Calculated properties

## the gas-phase dissociative ionization e⁻ + Mo(EtCp)(CO) → Mo(CO) + EtCp⁺ + 2 e⁻
r2SCAN-D4//ωB97X-D3(BJ) results
remark: not checked against measurements; a ground state's spin is unsure
thermochemical threshold energy at 0 K: 11.58 eV